Computed values

TM predicts that monoclinic ordered In$_{0.5}$Ga$_{0.5}$AlBAs$_{3}$ [Pm, No. 6] (remark: doubtful: it includes the strain energy of another functional's geometry) has an alloy formation enthalpy from the Pm parent compounds InAlBAs$_{3}$ and GaAlBAs$_{3}$ of 1.921 meV per atom.